When the gas-phase reaction CH3N(CH3)CHCHN(CH3)CH3 → CH3N(CH3)CHCHNCH3 + CH3 is calculated with optB88-vdW//PBE0-D3(BJ), the reaction enthalpy at 298 K is 221.9 kJ/mol.
When the reaction OH(surface) + HBr(g) → Br(surface) + H2O(g) on hydroxylated β-Ga2O3(010) surface (5.8 terminal OH nm⁻², 5.8 bridging OH nm⁻²) after substitution of Br for 8.7 OH nm⁻² (1.37 nm² supercell) is calculated with r2SCAN+rVV10 (remark: not checked against measurements; a rebuilt layer, which a real surface needn't reach), the mean reaction energy (from zero up to this coverage) is -0.21 eV and the mean reaction energy (from 5.8 per nm² up to this coverage) is 0.30 eV.
When the reaction CoCp(CO)2 → Co(C5H5)(CO)* + CO (CoCp(CO)2 = dicarbonyl(cyclopentadienyl)cobalt) on amorphous Al2O3 with 7.2 OH per 100 Å² of surface (1.11 nm² surface unit cell, gas-phase pressure of 10 Pa) is calculated with transition-state theory on r2SCAN+rVV10 (remark: this method missed its lab check on sticking probabilities; includes a surface proton's move; one patch of a glass that a learned potential made; the slab has a lower form; with estimated vibrations), the log10 of the prefactor of the reaction from the adsorbed state in s⁻¹ (250 °C) is 13.9 and the log10 of the rate constant of the reaction from the adsorbed state in s⁻¹ (250 °C) is -1.2.
We ran RPBE + defect scattering theory on a Br_Mo center in Mo (space group Im-3m) and found that its residual resistivity in the dilute limit is 8.14 μΩ cm per at.%.